Calculations on Y3Sc2Al2N7 (space group I4/mmm) with v2-sregTM yield a hole conductivity effective mass (directional harmonic mean) of 0.362 m₀.
Calculations on Pb<sub>2</sub>TiF<sub>8</sub> (space group C2/m) with vdW-DF-cx (remark: doubtful) yield a hole conductivity effective mass (directional harmonic mean) of 1.267 m₀.
With HSE06, we obtain for CdHg4S3Te2 (space group Cm) (remark: doubtful: the gap is so narrow that the bands may be inverted) a hole conductivity effective mass (directional harmonic mean) of 0.071 m₀.
With r²SCAN+D3(BJ), we obtain for NbV<sub>3</sub>O<sub>10</sub> (space group Pm) a hole conductivity effective mass (directional harmonic mean) of 2.628 m₀ and a largest normal-mode wavenumber at the simulation cell's Brillouin-zone center of 1097 cm-1.